Compound, Case, Method, Remark, S-O bond length (min) [Å], max. S-O bond distance [Å], Internuclear distance of the sulfur-carbon bond [Å], Vertical distance above the highest heavy atom of the adsorbate-free surface [Å]
O(2×2)/Ru(0001) surface with hcp-site O at 1/4 ML coverage, "S atom (in CH3O3S; bonded to 3 O and C) of reacted MeSO3H (split into CH3O3S (on Ru) and H (on O)), adsorbate coverage of 0.99 per nm²", r²SCAN+rVV10, other products may be lower, 1.47, 1.48, 1.76, 1.4